## the gas-phase dissociative ionization e⁻ + SiMe3(CH2tBu) → SiMe3 + CH2tBu⁺ (rearranged) + 2 e⁻
r2SCAN-D4//ωB97X-D3(BJ) results
remark: not checked against measurements
thermochemical threshold energy at 0 K: 9.88 eV

## the gas-phase dissociative ionization e⁻ + GeH3(CF3) → GeH3⁺ + CF3 + 2 e⁻
CCSD(T)//ωB97X-D3(BJ) results
remark: not checked against measurements
thermochemical threshold energy at 0 K: 11.28 eV

## gas-phase dissociative ionization e⁻ + YCl2(OMe) → YCl(OMe)⁺ + Cl + 2 e⁻
r2SCAN-D4//ωB97X-D3(BJ) results
remark: not checked against measurements
thermochemical threshold energy at 0 K: 11.22 eV

## formation of the SiH₃⁺/TeH⁻ ion pair in electron collisions with free TeH(SiH₃) molecules
B2GP-PLYP-D3(BJ)//ωB97X-D3(BJ) results
remark: not checked against measurements
thermochemical threshold energy at 0 K: 8.70 eV

## gas-phase dissociative electron attachment e⁻ + 2-C5F8 → C2F5 + CF3CC⁻, parent molecule: octafluoro-2-pentyne
PBE0-D3(BJ)//ωB97X-D3(BJ) results
remark: not checked against measurements
thermochemical threshold energy at 0 K: 1.20 eV

## gas-phase dissociative ionization e⁻ + RhCp(C2H4) → Rh(C2H4)⁺ + Cp + 2 e⁻
r2SCAN-D4//ωB97X-D3(BJ) results
remark: not checked against measurements
thermochemical threshold energy at 0 K: 10.44 eV

## gas-phase dissociative ionization e⁻ + SiHMe → SiMe + H⁺ + 2 e⁻
PBE0-D3(BJ)//ωB97X-D3(BJ) results
remark: not checked against measurements
thermochemical threshold energy at 0 K: 16.69 eV

## dissociative (e,2e) reaction of gas-phase MoO₂Cl leading to neutral MoO₂ and the Cl⁺ ion
PBE0-D3(BJ)//ωB97X-D3(BJ) results
remark: not checked against measurements
thermochemical threshold energy at 0 K: 17.50 eV

## gas-phase ion-pair formation e⁻ + Hhfac → CF3C(OH)CHCO⁺ + CF3⁻ + e⁻, parent molecule: hexafluoroacetylacetone (enol)
B2GP-PLYP-D3(BJ)//ωB97X-D3(BJ) results
remark: not checked against measurements
thermochemical threshold energy at 0 K: 8.85 eV

## the gas-phase dissociative electron attachment e⁻ + GaMe2(NCO) → GaMe(NCO)⁻ + CH3
PBE0-D3(BJ)//ωB97X-D3(BJ) results
remark: not checked against measurements
thermochemical threshold energy at 0 K: 1.28 eV

## dissociative electron attachment to gas-phase SiF₃(OAc) producing SiF₃⁻ and OAc
PBE0-D3(BJ)//ωB97X-D3(BJ) results
remark: not checked against measurements
thermochemical threshold energy at 0 K: 2.78 eV

## gas-phase ion-pair formation e⁻ + GeMe(NH2) → Ge(NH2)⁺ + CH3⁻ + e⁻
ωB97M-V//ωB97X-D3(BJ) results
remark: not checked against measurements
thermochemical threshold energy at 0 K: 9.45 eV